## CaRhPtAl5 intermetallic in Imm2, #44
r2SCAN results
worst-axis resistivity scaling figure of merit ρ_0 × λ: 20.5 ×10⁻¹⁶ Ω m²

## ZrTi2CuN (zirconium titanium copper nitride) in P4/mmm, #123
r2SCAN results
worst-axis resistivity scaling figure of merit ρ_0 × λ: 21.9 ×10⁻¹⁶ Ω m²

## Co4PdPt4 intermetallic in I4/mmm, #139
r2SCAN results
worst-axis resistivity scaling figure of merit ρ_0 × λ: 10.4 ×10⁻¹⁶ Ω m²
degree of transport spin polarisation: 55 %

## Nb3CP in Cmcm
r2SCAN results
worst-axis resistivity scaling figure of merit ρ_0 × λ: 18.8 ×10⁻¹⁶ Ω m²

## Sr2Zn3GaSn4 intermetallic in P-4m2, #115
r2SCAN results
worst-axis resistivity scaling figure of merit ρ_0 × λ: 185 ×10⁻¹⁶ Ω m²

## Mg5Zn intermetallic in Cm, #8
r2SCAN results
worst-axis resistivity scaling figure of merit ρ_0 × λ: 12.3 ×10⁻¹⁶ Ω m²

## ordered Ta0.5Nb0.5W2Mo in P-4m2, #115
r2SCAN results
worst-axis resistivity scaling figure of merit ρ_0 × λ: 10.9 ×10⁻¹⁶ Ω m²

## Zr5SnGe2 (zirconium tin germanide) in I4/mcm, #140
r2SCAN results
worst-axis resistivity scaling figure of merit ρ_0 × λ: 27.7 ×10⁻¹⁶ Ω m²

## Ti4Mo3Rh in Pmmm
r2SCAN results
worst-axis resistivity scaling figure of merit ρ_0 × λ: 10.1 ×10⁻¹⁶ Ω m²

## Tl3NiCl6 (thallium nickel chloride) in P21/c, #14
r²SCAN+U+rVV10 results
worst-axis resistivity scaling figure of merit ρ_0 × λ: 172 ×10⁻¹⁶ Ω m²
degree of transport spin polarisation: 19 %

## CaLa2Cu2Al7 in R-3m
r2SCAN results
worst-axis resistivity scaling figure of merit ρ_0 × λ: 24.2 ×10⁻¹⁶ Ω m²

## Mg2Hf4CN in P-3m1, #164
r2SCAN results
worst-axis resistivity scaling figure of merit ρ_0 × λ: 50.3 ×10⁻¹⁶ Ω m²

## Ca3Pd2Zn3 intermetallic in Cmcm, #63
r2SCAN results
worst-axis resistivity scaling figure of merit ρ_0 × λ: 29.1 ×10⁻¹⁶ Ω m²

## Sc3IrCu2Al3 in P-62m
r2SCAN results
worst-axis resistivity scaling figure of merit ρ_0 × λ: 19.2 ×10⁻¹⁶ Ω m²

## CoNi6Zn intermetallic in P4/mmm, #123
r2SCAN results
worst-axis resistivity scaling figure of merit ρ_0 × λ: 12.2 ×10⁻¹⁶ Ω m²
degree of transport spin polarisation: 59 %

## MgZrPd2Al2 intermetallic in P-3m1, #164
r2SCAN results
worst-axis resistivity scaling figure of merit ρ_0 × λ: 12.2 ×10⁻¹⁶ Ω m²

## Sr2RhIrO6 (strontium rhodium iridium oxide) in C2/m, #12
r2SCAN results
worst-axis resistivity scaling figure of merit ρ_0 × λ: 592 ×10⁻¹⁶ Ω m²
degree of transport spin polarisation: -99 %

## Fe14RuIr intermetallic in Cmmm, #65
r2SCAN results
worst-axis resistivity scaling figure of merit ρ_0 × λ: 12.3 ×10⁻¹⁶ Ω m²
degree of transport spin polarisation: 30 %

## La3Ni4Sb4 (lanthanum nickel antimonide) in Immm, #71
r2SCAN results
worst-axis resistivity scaling figure of merit ρ_0 × λ: 87.4 ×10⁻¹⁶ Ω m²

## YScC (yttrium scandium carbide) in P21/m, #11
r²SCAN+rVV10 results
worst-axis resistivity scaling figure of merit ρ_0 × λ: 63.3 ×10⁻¹⁶ Ω m²
degree of transport spin polarisation: -10 %

## K3Ag2PbCl9 (potassium silver lead chloride) in P-3m1, #164
r²SCAN+rVV10 results
worst-axis resistivity scaling figure of merit ρ_0 × λ: 64.7 ×10⁻¹⁶ Ω m²

## Ti2RuIr intermetallic in P4/mmm, #123
r2SCAN results
worst-axis resistivity scaling figure of merit ρ_0 × λ: 14.7 ×10⁻¹⁶ Ω m²

## BaCaLa2Te4 in P2/m
r²SCAN+rVV10 results
worst-axis resistivity scaling figure of merit ρ_0 × λ: 29.3 ×10⁻¹⁶ Ω m²

## LaPtZn2 intermetallic in Cmcm, #63
r2SCAN results
worst-axis resistivity scaling figure of merit ρ_0 × λ: 27.1 ×10⁻¹⁶ Ω m²